Q: What does r2SCAN give for MgScCCl (P6₃mc)?
A: The Raman shift of the strongest line above 50 cm⁻¹ is 410 cm-1, the Raman scattering efficiency of the strongest peak above 50 cm⁻¹ is 776.8 10⁻⁹ per cm and steradian, the total Raman scattering efficiency above 50 cm⁻¹ (excluding LO modes) is 1815.9 10⁻⁹ per cm and steradian, the area of the dominant Raman line normalised to that of the whole spectrum is 43 % and the maximum zone-center phonon frequency without the nonanalytic correction is 596 cm-1.